Task: estimate the r²SCAN+rVV10 result for an O atom (in OH; bonded to H, and to Si of the surface; donating an H bond to O) of reacted EtCOOH (split into C3H5O (on Ni and Si) and OH (on Si)) on pristine (010) facet of Pnma NiSi (smallest lattice constant b) (coverage 0.89 per nm²) (remark: the thin slab distorts; the surface is metastable, as it has a lower form; other products may be lower).
Answer: length of the O–H bond 0.97 Å, oxygen–silicon bond distance to the surface 1.65 Å, H···acceptor distance of the hydrogen bond donated to O 2.04 Å and z − z(top heavy atom of the adsorbate-free surface) 1.7 Å

Q: What does HSE06 (relaxed in HSE06) give for a-InGaZnO (In:Ga:Zn = 2:1:1) with one O atom replaced by F (at an O site originally bonded to In at 2.02 Å, In at 2.06 Å, In at 2.12 Å, Fermi level at the conduction band minimum, against ½F2 and ½O2) (remark: a learned potential made the glass; not checked against measurements; one site in one model)?
A: The formation energy in charge state +1 is -1.43 eV.

Q: What does a collision-limit estimate on r²SCAN-D4//PBE0-D3(BJ) give for the gas-phase reaction Mo(CO)5(CNMe) → Mo(CO)4(CNMe) + CO (CNMe: methyl isocyanide) (remark: not checked against measurements)?
A: The log10 of the upper limit to the high-pressure-limit rate constant (s⁻¹) at 200 °C is 0.5, the log10 of the upper limit to the high-pressure-limit rate constant (s⁻¹) at 300 °C is 3.8 and the log10 of the upper limit to the high-pressure-limit rate constant (s⁻¹) at 400 °C is 6.1.

Q: What does ωB97M-V//ωB97X-D3(BJ) give for dissociative ionization of gaseous Pt(OH) by electron impact yielding Pt⁺ + OH + 2 e⁻ (remark: not checked against measurements)?
A: The thermodynamic threshold energy at 0 K is 11.59 eV.

Q: What does ωB97M-V/SMD//B3LYP-D4 give for the aqueous Zr(OH)₂F-OZr(OH)₃ + HF₂⁻ reaction (Zr–O cleavage, ZrO₂ cluster model) (3 further explicit waters, etchant at 1 mol/L, a path on which the metal first binds the new group) (remark: this method missed its lab check; includes the metal's uptake of water; the metal may hold too few waters; forms with a further bridge, which can be much lower, were left out)?
A: The ΔG of the reactant complex vs. separated reactants (25 °C) is -63.8 kJ mol⁻¹, the ΔG of TS1 for Zr-F bond formation at 25 °C with respect to the separate reactants is -51.4 kJ mol⁻¹, the Gibbs free energy of the first intermediate (bond intact, new non-water ligand on the metal) relative to the separated reactants at 25 °C is -128.4 kJ mol⁻¹, the ΔG of TS2 vs. separated reactants (Zr–F formation, 25 °C) is -89.6 kJ mol⁻¹, the relative Gibbs energy ΔG of INT2 (bond uncleaved, incoming non-water group bound to the metal, 25 °C, separated reactants as zero) is -163.8 kJ mol⁻¹ and the Gibbs energy ΔG of the Zr–O bond-breaking transition state TS3 at 25 °C referenced to infinitely separated reactants is -106.5 kJ mol⁻¹.

Task: estimate the GGA-PBEsol result for the K interstitial in carbon (C) (Fd3̄m) (in the lowest form on its migration path) (remark: a doubtful electronic state; the same calculation in r2SCAN missed its lab check).
Answer: lowest eigenvalue of the elastic dipole tensor in charge state +1, with the Fermi level at the VBM (positive for lattice expansion) 17.6 eV, P2 (principal elastic dipole components ordered P1 ≤ P2 ≤ P3, positive = expansive), q = +1, EF = E_VBM 17.6 eV and largest principal value of the elastic dipole tensor in charge state +1 with the Fermi level at the VBM (positive for lattice expansion) 115.4 eV

Task: estimate the transition-state theory on rev-vdW-DF2//r²SCAN+rVV10 result for the reaction O-[C5H15N2Si]* + Ru(EtCp)2 → O-Ru(EtCp)* + [C5H15N2Si]EtCp (Ru(EtCp)2 = bis(ethylcyclopentadienyl)ruthenium) at a full inhibitor layer of tris(dimethylamino)(methyl)silane (bound by SiMe(NMe2)3 + H* → SiC5H15N2* + C2H7N; 1.4 per nm²) on amorphous SiO₂ with 4.1 OH per 100 Å² of surface (1.45 nm² cell, gas at 10 Pa) (remark: not checked against measurements; from a constrained structure, not a true saddle; one patch of a glass that a learned potential made; the final products' energy is unknown; the slab has a lower form; with estimated vibrations).
Answer: log10 of the net rate per site in s⁻¹ at 150 °C, for this reaction in the absence of competing ones -52.2, log10 of the net rate per site in s⁻¹ at 250 °C, for this reaction in the absence of competing ones -42.9 and log10 of the net rate per site in s⁻¹ at 350 °C, for this reaction in the absence of competing ones -36.5

Q: What does PBE0-D3(BJ)//ωB97X-D3(BJ) give for the gas-phase dissociative ionization e⁻ + MeNHNH2 → NHMe + NH2⁺ + 2 e⁻ (parent molecule: methylhydrazine)?
A: The thermodynamic threshold energy at 0 K is 13.72 eV.

Q: What does a collision-limit estimate on r²SCAN-D4//PBE0-D3(BJ) give for the gas-phase reaction CoCp(CO)(PF3) → CoCp(PF3) + CO (remark: not checked against measurements)?
A: The log10 of the upper limit to the high-pressure-limit rate constant (s⁻¹) at 200 °C is -3.4, the log10 of the upper limit to the high-pressure-limit rate constant (s⁻¹) at 300 °C is 0.4 and the log10 of the upper limit to the high-pressure-limit rate constant (s⁻¹) at 400 °C is 3.2.

Task: estimate the LAK on r²SCAN geometries result for a Ga atom (bonded to 4 O; 3.56 Å from the defect) at an O vacancy holding one H (charge +1; as H on metal; the missing O was bonded to 2 Ga and 1 Zn; nearest metals Ga at 1.8 Å, Ga at 1.9 Å, Zn at 2.6 Å, Zn at 3.0 Å and Zn at 3.2 Å) in a-InGaZnO₄ at a low density of 5.24 g/cm³ (remark: such values missed their lab check; a learned potential made the glass).
Answer: NQCC C_Q for Ga-71 21.3 MHz

Task: estimate the r²SCAN+rVV10 result for the reaction RhCl2(CO)* → RhCl2(CO)(g) at the added Rh atom (originally bonded to 3 Rh) on adatom-bearing Rh(111) (1.55 nm² cell) (remark: not checked against measurements; a state may be metastable; its electronic state is in doubt; r2SCAN+rVV10's magnetism here may be an artefact).
Answer: E_des(etch product) 4.53 eV

Task: estimate the GGA-PBEsol result for HfO₂, polar orthorhombic phase (Pca21) ((001) film at +3% biaxial strain, uniform polarization reversal with oxygen crossing the cation planes, through Pbcm) (remark: the same calculation in r2SCAN+rVV10 missed its lab check; real films switch at far lower fields).
Answer: homogeneous-switching coercive field from the path's steepest slope, forward 16.6 MV/cm and theoretical intrinsic coercivity from the steepest slope of the polarization-reversal path, backward 16.4 MV/cm

Q: What does HSE06 on r²SCAN geometries give for an O atom (bonded to 1 In, 1 Ga and 2 Zn; 3.67 Å from the defect) at an O vacancy holding two H (charge 0; as two H on metals; the missing O was bonded to 1 In and 3 Zn; nearest metals Zn at 1.8 Å, In at 2.1 Å, Zn at 2.1 Å, Zn at 2.6 Å and Zn at 3.5 Å) in amorphous oxide with a metal composition of In:Ga:Zn = 1:1:2 (remark: such values missed their lab check; a learned potential made the glass; the sign means little, as η is near 1)?
A: The C_Q(¹⁷O) is -2.12 MHz.

Q: What does transition-state theory on r²SCAN+rVV10 give for one Ne atom in amorphous silicon oxycarbide with 9% C and no H (modelled as Si42C10O64) (at one cell's bottleneck, in a ring of 10 Si, 1 C and 9 O atoms, centred 2.34 Å from the nearest atom of the undisturbed glass, closest contact Ne to O 2.43 Å) (remark: not checked against measurements; the glass is a bond-switching model; uncertain by an order of magnitude or more; a real film may be far more permeable)?
A: The log10 of that cell's dilute-gas permeability in mol/(m s Pa) at 25 °C is -16.5, the log10 of that cell's dilute-gas permeability in mol/(m s Pa) at 200 °C is -15.4, the log10 of that cell's dilute-gas permeability in mol/(m s Pa) at 400 °C is -14.9 and the log10 of that cell's dilute-gas permeability in mol/(m s Pa) at 900 °C is -14.2.

Task: estimate the HSE06-D3(BJ)//r²SCAN+rVV10 result for the reaction MoOF4 → MoOF3* + F* on native oxide of tungsten, modeled as amorphous WO₃ with 4.1 OH per nm² (1.46 nm² cell) (remark: not checked against measurements; one patch of a glass that a learned potential made; other bonds change too).
Answer: reaction energy with the products still adsorbed, referenced to the separated reactants -0.66 eV

Q: What does GGA-PBEsol give for w-GaN:(Zn,O) with Zn substituting 4.17% of cations and O substituting 4.17% of anions (stress-free, one quasi-random Ga46Zn2N46O2 cell) (remark: not checked against measurements)?
A: The ε⊥(0) relative to c at fixed strain is 10.21 and the κ33 (static, fixed strain) is 11.29.

Task: estimate the r²SCAN+rVV10//rev-vdW-DF2 result for an adlayer of N(CH3)2 on Mo(321) (1.11 nm² cell) (remark: a forced packing, past saturation).
Answer: adsorbate formation energy, averaged over all adsorbates at 7.2/nm², with respect to CH₄(g), NH₃(g) and H₂(g) 1.62 eV and adsorbate formation energy, averaged over all adsorbates at 8.1/nm², with respect to CH₄(g), NH₃(g) and H₂(g) 2.16 eV

Task: estimate the optB88-vdW//rev-vdW-DF2 result for EtCpH on Ru(101̄1) (EtCpH: 1-ethylcyclopentadiene) (remark: the same calculation in rev-vdW-DF2 missed its lab check on binding energies).
Answer: harmonic Gibbs free energy of adsorption at 10 Pa and 200 °C -1.27 eV, harmonic Gibbs free energy of adsorption at 10 Pa and 300 °C -0.96 eV and harmonic Gibbs free energy of adsorption at 10 Pa and 400 °C -0.66 eV

Q: What does r²SCAN give for the Σ43 (335)[1-10] symmetric tilt grain boundary in rock-salt TiN?
A: The largest interstitial void radius, measured to the nearest nucleus is 1.96 Å.

Task: estimate the transition-state theory on optB88-vdW//r²SCAN+rVV10 result for the reaction MoCl5 → MoCl5* (between the inhibitors) at a full inhibitor layer of acetic acid (bound by AcOH → C2H3O2* + ½ H2; 6.8 per nm²), less one molecule per cell, on bare Co(0001) (1.47 nm² cell, gas at 10 Pa) (remark: not checked against measurements; from a constrained structure, not a true saddle; other bonds change too; the adsorbed precursor is ionized, so this holds only at about one per cell; the inhibitors move aside, over an unknown barrier; the product can fall back, so it assumes a further step that takes 1 s; the top may be a constrained point on the way into the layer; with estimated vibrations).
Answer: log10 of the net rate per site in s⁻¹ at 250 °C, for this reaction in the absence of competing ones 4.1, log10 of the net rate per site in s⁻¹ at 400 °C, for this reaction in the absence of competing ones 3.1 and log10 of the net rate per site in s⁻¹ at 550 °C, for this reaction in the absence of competing ones 0.1

Task: estimate the r²SCAN+rVV10 result for rs-MgO ((001) film at +2% biaxial strain, space group I4/mmm) (remark: not checked against measurements).
Answer: ⟨Mg–X⟩ bond length 2.111 Å, d_min of Mg bonds 2.070 Å, effective CN of Mg atoms 6, maximum deviation of magnesium from its ideal crystallographic position 0.00 Å and maximum deviation of oxygen from its ideal crystallographic position 0.00 Å

Task: estimate the r²SCAN + Boltzmann transport with electron-phonon scattering result for RhSn2 (I4/mcm) (remark: this method missed its lab check on Hall coefficients for a constant mean free path).
Answer: 295 K ordinary Hall coeff. (low field, B along a, − for electrons, + for holes) 3.99 ×10⁻¹⁰ m³/C, initial slope dρ_H/dB of the ordinary Hall resistivity at 295 K for B ∥ c (negative if electron-like) 0.414 ×10⁻¹⁰ m³/C, direction-averaged ordinary low-field Hall coefficient RH at 295 K (negative for electrons) 2.80 ×10⁻¹⁰ m³/C and μ_Hall (295 K, e-ph scattering only, from direction-averaged quantities) 15 cm2/V·s

Q: What does r²SCAN+rVV10 give for a free-standing (111) film of 8 cation layers cut from polar orthorhombic (Pca21) Hf0.5Zr0.5O2 (polar axis c, Hf and Zr in alternate planes, with 4 H2O taken up on each face and 1 × (H⁺ taken off on the positive face and H⁺ added on the negative face) per 45 Å² cell) (remark: not checked against measurements)?
A: The average cation Bader charge in cation layer 1 (counted from the positive polar surface) is 2.67 e, the average cation Bader charge in cation layer 2 (counted from the positive polar surface) is 2.68 e, the average cation Bader charge in cation layer 3 (counted from the positive polar surface) is 2.67 e, the average cation Bader charge in cation layer 4 (counted from the positive polar surface) is 2.67 e, the average cation Bader charge in cation layer 5 (counted from the positive polar surface) is 2.67 e and the average cation Bader charge in cation layer 6 (counted from the positive polar surface) is 2.67 e.

Task: estimate the r²SCAN result for an O atom (neighbours Ga at 1.88 Å (which has 5 O), Ga at 1.91 Å (5 O), Ga at 1.99 Å (5 O)) in amorphous Ga2O3 (defect-free, quenched sample 1) (remark: not checked against measurements; a learned potential made the glass).
Answer: O 1s binding energy shift in the initial-state approximation, relative to the O mean in the pristine film -0.80 eV

Q: What does r²SCAN+rVV10 give for Sb on Se's site in wurtzite CdSe (P63mc)?
A: The nearest-neighbour Sb–Se distance, charge state +3 is 2.67 Å, the off-center displacement of Sb (charge state +3) is 2.30 Å, the nearest-neighbour Sb–Cd distance, charge state +1 is 2.77 Å, the off-center displacement of Sb (charge state +1) is 0.02 Å, the nearest-neighbour Sb–Cd distance, charge state 0 is 2.71 Å and the off-center displacement of Sb (charge state 0) is 0.06 Å.

Q: What does HSE06 on r²SCAN geometries give for an O atom (bonded to 2 In and 1 Ga; 3.41 Å from the defect) at interstitial H (charge -1; as a hydroxyl; nearest metals Ga at 2.3 Å, In at 2.5 Å, In at 2.8 Å, In at 3.1 Å and In at 3.4 Å) in amorphous InGaO_x (In/Ga = 1/1) (remark: such values missed their lab check; a learned potential made the glass; metals trap two of the electrons, and in HSE06 such forms are almost never as stable as charge +1; includes a lasting rearrangement of the glass)?
A: The C_Q(¹⁷O) is 4.85 MHz.

Q: What does LAK on r²SCAN geometries give for an O atom (bonded to 2 In and 1 Ga; 2.82 Å from the defect) at interstitial H (charge -1; as a hydroxyl; nearest metals In at 2.4 Å, In at 2.4 Å, In at 2.5 Å, In at 2.9 Å and Ga at 3.0 Å) in amorphous oxide with a metal composition of In:Ga:Zn = 4:1:1 (remark: such values missed their lab check; a learned potential made the glass; metals trap two of the electrons, and in HSE06 such forms are almost never as stable as charge +1; includes a lasting rearrangement of the glass)?
A: The C_Q(¹⁷O) is 5.07 MHz.

Q: What does dielectric-dependent range-separated hybrid r²SCAN give for Sb_ads on free-standing monolayer penta-PdSe₂ (remark: such values missed their lab check)?
A: The donor level (+/0) above Ev is 0.84 eV, the donor level (+/0) below Ec is 1.96 eV, the Fermi-level position of the +1/0 charge-state transition, with the vacuum level as zero is -5.46 eV, the acceptor level (0/-) above Ev is 2.00 eV, the acceptor level (0/-) below Ec is 0.80 eV and the Fermi-level position of the 0/-1 charge-state transition, with the vacuum level as zero is -4.29 eV.

Task: estimate the HSE result for interstitial C in 3C-SiC (F-43m) (3C polytype, charge +1, spin 1/2, about D2 symmetry, nucleus: Si with 4 C at 1.83 to 1.87 Å, 1.83 Å from the atom with the most spin, mean of 4 alike) (remark: the isotropic part lacks core polarization).
Answer: eigenvalue of A(²⁹Si) closest to zero -43.6 MHz, ²⁹Si A-tensor principal component of second-largest magnitude -44.2 MHz and silicon-29 hyperfine interaction along the principal axis of strongest coupling -58.6 MHz

Q: What does r²SCAN give for interstitial H in wurtzite ZnO (P63mc) (charge +1) (remark: such values missed their lab check, which had only other elements)?
A: The defect-induced change in the 2p binding energy of one zinc atom 2.1 Å from the center of the defect (initial-state model, relative to the perfect crystal) is 1.36 eV, the initial-state Zn 2p core-level binding-energy shift relative to the perfect crystal, averaged over 3 atoms 2.5 Å from the defect center is 0.60 eV, the defect-induced change in the 2p binding energy of one zinc atom 3.4 Å from the center of the defect (initial-state model, relative to the perfect crystal) is 0.34 eV and the initial-state Zn 2p core-level binding-energy shift relative to the perfect crystal, averaged over 3 atoms 4.4 Å from the defect center is 0.62 eV.

Task: estimate the ωB97M-V/SMD//B3LYP-D4 result for the aqueous cleavage of the Si-N bond of Si(NH2)3-NHBH2 (a cluster model of SiBN) by HF with H3O⁺ (3 further explicit waters, etchant at 1 mol/L, its parts already together, associative path) (remark: this method missed its lab check; probably overstates the barrier, as another protonated group would leave first; ωB97M-V's Si-N barriers are far below those from measured etch rates).
Answer: in vacuo electronic energy contribution to the free energy of activation at 25 °C 150.8 kJ mol⁻¹, continuum solvation component of the Gibbs free energy barrier at 25 °C -26.0 kJ mol⁻¹, zero-point component ΔE_ZPE of the Gibbs activation energy at 25 °C -9.5 kJ mol⁻¹, thermal enthalpy part of the Gibbs energy barrier at 25 °C -1.7 kJ mol⁻¹ and entropic barrier −TΔS‡ at 25 °C 4.7 kJ mol⁻¹

Q: What does ωB97X-D3(BJ) give for gaseous LaO⁻ (singlet, anion of: lanthanum monoxide) (remark: the ion may have a lower form)?
A: The r(La-O) is 1.938 Å.